First-principles data

Q: What does r2SCAN+rVV10 give for a Zr atom (bonded to 4 N, and to 3 O of the surface) of intact adsorbed Zr(NEtMe)4 on bare α-Al2O3(0001) (coverage 0.73 per nm²)?
A: The shortest Zr-N bond distance is 2.12 angstrom, the maximum Zr–N bond length is 2.38 angstrom, the shortest adsorbate–surface Zr–O distance is 2.39 angstrom, the maximum Zr–O bond distance to the substrate is 2.42 angstrom and the height above the topmost non-hydrogen atom of the adsorbate-free surface is 1.9 angstrom.